Formula & System & Functional & Remark & Result \\
\hline
B1 MgO & titanium substitutional on magnesium complexed with a nitrogen substitutional on oxygen (Ti$_{\mathrm{Mg}}$–N$_{\mathrm{O}}$), charge +2, spin 1/2, about C2v symmetry, nucleus: O with 6 Mg at 2.09 to 2.16 Å, 2.91 Å from the atom with the most spin, mean of 2 alike & hybrid DFT (HSE06) & - & isotropic ¹⁷O HFCC -10.5 MHz; axial component of the ¹⁷O hyperfine tensor, (A∥ − A$_{iso}$)/2 -9.40 MHz; ¹⁷O quadrupolar coupling constant C$_Q$ -1.03 MHz; quadrupolar asymmetry parameter η$_Q$ 0.25; spin-up minus spin-down electron count in the atom's Voronoi cell 0.054 electrons; integrated s spin density inside the atomic PAW sphere 0.002 electrons \\
monoclinic HfO$_2$ & copper interstitial complexed with a lutetium substitutional on hafnium (Cu$_{\mathrm{i}}$–Lu$_{\mathrm{Hf}}$), charge -1, spin 1/2, about C1 symmetry, nucleus: O with 4 Hf at 2.11 to 2.30 Å, 2.87 Å from the atom with the most spin & PBEsol on HSE06 geometries & this charge is never the stable one & isotropic ¹⁷O HFCC -9.74 MHz; axial component of the ¹⁷O hyperfine tensor, (A∥ − A$_{iso}$)/2 -6.99 MHz; ¹⁷O quadrupolar coupling constant C$_Q$ -0.42 MHz; spin-up minus spin-down electron count in the atom's Voronoi cell 0.061 electrons \\
zircon-type HfSiO$_4$ & titanium substitutional on hafnium (Ti$_{\mathrm{Hf}}$), charge -2, spin 1, about Cs symmetry, nucleus: O with 1 Si at 1.60 Å, 1 Hf at 2.12 Å and 1 Ti at 2.12 Å, 2.12 Å from the atom with the most spin & hybrid DFT (HSE06) & - & isotropic ¹⁷O HFCC 5.36 MHz; axial component of the ¹⁷O hyperfine tensor, (A∥ − A$_{iso}$)/2 -0.12 MHz; ¹⁷O quadrupolar coupling constant C$_Q$ -2.70 MHz; quadrupolar asymmetry parameter η$_Q$ 0.59; spin-up minus spin-down electron count in the atom's Voronoi cell 0.042 electrons; integrated s spin density inside the atomic PAW sphere -0.001 electrons \\
m-ZrO$_2$ & hafnium substitutional on zirconium complexed with a germanium substitutional on zirconium (Hf$_{\mathrm{Zr}}$–Ge$_{\mathrm{Zr}}$), charge -1, spin 1/2, about C1 symmetry, nucleus: O with 3 Zr at 2.08 to 2.19 Å, 2.57 Å from the atom with the most spin & DD-PBE0 on HSE06 geometries & this charge is never the stable one & isotropic ¹⁷O HFCC -31.9 MHz; axial component of the ¹⁷O hyperfine tensor, (A∥ − A$_{iso}$)/2 -4.90 MHz; ¹⁷O quadrupolar coupling constant C$_Q$ -1.12 MHz; spin-up minus spin-down electron count in the atom's Voronoi cell 0.042 electrons \\